{"formula": "NiCo2S4", "sg": "Fd-3m", "xc": "DFT (LDA)", "N(E) within ~0.4 eV of EF [states/eV per atom]": 0.497}
{"formula": "CsK3Se6", "sg": "Cm, No. 8", "xc": "PET-MAD-S 1.6 (machine-learned potential)", "transverse wave speed cT in a polycrystalline solid [km/s]": 1.587, "ΘD (elastic) [K]": 163.4}
{"formula": "Th2Cu", "sg": "I4/mcm, No. 140", "case": "(101) slab, 11.1 Å thick", "xc": "DFT (r2SCAN)", "N(E) within ~0.2 eV of EF [states/eV per atom]": 1.137}
{"formula": "hcp Tc", "sg": "P6_3/mmc, No. 194", "case": "(0001) slab, 4.4 Å thick", "xc": "DFT (PBE)", "average nearest-neighbor distance [Å]": 2.541, "separation of the film's two opposite outermost atomic planes [Å]": 1.984, "shortest interatomic contact [Å]": 2.541}
{"formula": "CdCl2", "sg": "R-3m", "case": "sheet, 1 layer", "xc": "PBE+D3(BJ)", "average nearest-neighbor distance [Å]": 2.661, "separation of the outermost nuclei along the surface normal [Å]": 2.916, "a-axis lattice constant [Å]": 3.855}
{"formula": "NiAs-type CrSb", "xc": "DFT (r2SCAN)", "net magnetic moment μ [μB/atom]": 1.54}
{"formula": "WMoS3Se", "sg": "R3m, No. 160", "case": "neutral Se vacancy, 24 atoms/cell", "xc": "rev-vdW-DF2", "mean outward relaxation of the nearest neighbours around the defect [Å]": -0.077, "greatest distance moved by any host atom [Å]": 0.086}
{"formula": "SnGeSi4O12", "sg": "C2, No. 5", "xc": "rigid-ion Morse (force field)", "bulk modulus B [GPa]": 26}
{"formula": "Fe2B", "sg": "I4/mcm", "case": "(101) surface, 8.0 Å film", "xc": "DFT (PBEsol)", "average nearest-neighbor distance [Å]": 2.063, "separation of the film's two opposite outermost atomic planes [Å]": 6.788, "shortest interatomic contact [Å]": 1.985}
{"formula": "Sc2O3", "sg": "R-3c, No. 167", "xc": "DFT (PBE)", "a-axis lattice constant [Å]": 5.358, "cell length c [Å]": 14.31, "calculated density [g/cm^3]": 3.860, "average nearest-neighbor distance [Å]": 2.075, "shortest interatomic contact [Å]": 2.075, "measured": "Sc2O3 (body-centred cubic, Ia-3): density = 3.864 g/cm³"}
{"formula": "FeS", "sg": "Pnma, No. 62", "case": "(001) slab, 5.6 Å thick", "xc": "DFT (PBE)", "remark": "doubtful", "electron work function [eV]": 5.32}
{"formula": "TiVO4", "sg": "Cmmm, No. 65", "case": "(100) slab, 6.5 Å thick", "xc": "DFT (PBE)", "maximum local spin moment [μB]": 0.959}
{"formula": "NaAuPb", "sg": "Fmmm, No. 69", "case": "(110) slab, 9.8 Å thick", "xc": "DFT (PBEsol)", "specific surface energy [J m⁻²]": 0.49}
{"formula": "1T-SnSSe", "case": "2D sheet, 3-layer", "xc": "DFT (LDA)", "remark": "doubtful", "valence band maximum below the vacuum level [eV]": 6.78}
{"formula": "IrCuAl2", "sg": "P4/mmm, No. 123", "case": "(110) slab, 8.4 Å thick", "xc": "DFT (PBEsol)", "N(E) within ~0.2 eV of EF [states/eV per atom]": 0.422}
{"formula": "InGaTe2", "sg": "R-3m, No. 166", "xc": "optB88-vdW", "N(E) within ~0.4 eV of EF [states/eV per atom]": 0.416}